TaWMo₂ in P2/m, no. 10 by r2SCAN => density of states within about 0.2 eV of the Fermi level 0.381 states/eV per atom, mean Fermi velocity 7.699 10⁵ m/s
Mn₂PtNi in Pmmm, no. 47 by LDA (VWN) => density of states within about 0.2 eV of the Fermi level 0.739 states/eV per atom, mean Fermi velocity 3.471 10⁵ m/s, spin polarisation near the Fermi level -28.59 %, largest spin moment on one atom 3.500 μB
B2 ScRu in Pm-3m, no. 221 by PBEsol => density of states within about 0.2 eV of the Fermi level 0.923 states/eV per atom, mean Fermi velocity 5.156 10⁵ m/s
ordered Cu₃Al₀.₅Ga₀.₅ in Pmm2, no. 25, at a pressure of 5 GPa by PBEsol => density of states within about 0.2 eV of the Fermi level 0.304 states/eV per atom
In₃NPAs in P3m1, no. 156 by r2SCAN+D3(BJ) => density of states within about 0.2 eV of the Fermi level 0.104 states/eV per atom
TiIrRu₂Si₄ in Pm, no. 6 by rSCAN => density of states within about 0.2 eV of the Fermi level 0.386 states/eV per atom
LaCrGe2 in Cmcm by PBEsol => density of states within about 0.2 eV of the Fermi level 0.632 states/eV per atom, spin polarisation near the Fermi level -13.79 %, largest spin moment on one atom 2.725 μB
WRu in P4/mmm, no. 123 by PBE => density of states within about 0.2 eV of the Fermi level 0.977 states/eV per atom, mean Fermi velocity 6.033 10⁵ m/s
ZrPtSe₄ in P2/m, no. 10 by rev-vdW-DF2 => density of states within about 0.2 eV of the Fermi level 0.094 states/eV per atom
LaNiBN in P4/nmm by PBE => density of states within about 0.2 eV of the Fermi level 0.428 states/eV per atom
CuSbSe2 in R-3m by PBE+D3(BJ) => density of states within about 0.2 eV of the Fermi level 0.234 states/eV per atom, mean Fermi velocity 6.266 10⁵ m/s
PtPdSi₂ in P2₁/m, no. 11 by PBEsol => density of states within about 0.2 eV of the Fermi level 0.235 states/eV per atom, shear modulus (Hill average) 77.13 GPa, Young's modulus (Hill average) 202.9 GPa
Pt₃Zn₃Bi₂ in Pmm2, no. 25 by PBEsol => density of states within about 0.2 eV of the Fermi level 0.402 states/eV per atom
Hf₆CN₃ in Pm, no. 6 by PBEsol => density of states within about 0.2 eV of the Fermi level 0.515 states/eV per atom
FeNiCdPb in P4mm by PBEsol => density of states within about 0.2 eV of the Fermi level 0.895 states/eV per atom, mean Fermi velocity 2.731 10⁵ m/s, spin polarisation near the Fermi level -59.69 %, largest spin moment on one atom 2.578 μB
NbRuAl₂ in I-4m2, no. 119 by r2SCAN => density of states within about 0.2 eV of the Fermi level 0.478 states/eV per atom, mean Fermi velocity 4.141 10⁵ m/s